Simulation summary

amorphous SiO2 with 4.1 OH per nm², band of the O-H stretch of OH bonded to Si (2 modes per cell) at the reacting site before the step O-H* + SiMe3Cl → O-SiMe3* + HCl, 1.5 nm² cell / PBEsol (remark: not checked against measurements; one small patch, and a learned potential made the glass) / IR intensity per cell with the field normal to the surface 120 km/mol
H-terminated GaN(0001)-(2×2) with N adatoms, reaction GeH4(g) + H* → GeH3* + H2(g) (exchange with a surface group; the molecule's H atom bonds to the surface group's H atom, and the rest of the molecule stays on the surface) at a surface N adatom, slab model with a 1.05 nm² lateral cell / RPBE//r2SCAN+rVV10 (remark: not checked against measurements) / reactant adsorption energy (negative if bound) 0.25 eV / reaction energy from separated reactants to separated products 0.29 eV / energy change from separated reactants to products still adsorbed on the surface 0.33 eV / product desorption energy -0.03 eV
amorphous indium gallium oxide (In:Ga = 1:1) with self-trapped holes forming a peroxide defect of charge +2, on atoms no more than a few Å from an O site at the VB top that originally had one Ga–O bond of 1.87 Å and In–O bonds of 2.04 and 2.23 Å / DD-PBE0 (remark: a learned potential made the glass; not checked against measurements, and a related check on crystals missed; one site in one model) / (2+/0) thermodynamic transition level below the conduction band edge 1.56 eV / (2+/0) thermodynamic transition level above the valence band edge 1.97 eV
InGaZnO4 in the amorphous phase, Ga atom (bonded to 5 O at 1.85 to 2.19 Å), pristine structure from quench run 1 / r2SCAN (remark: such values missed their lab check; a learned potential made the glass) / ⁷¹Ga quadrupolar coupling constant C_Q -8.8 MHz / asymmetry parameter of the nuclear quadrupole interaction 0.54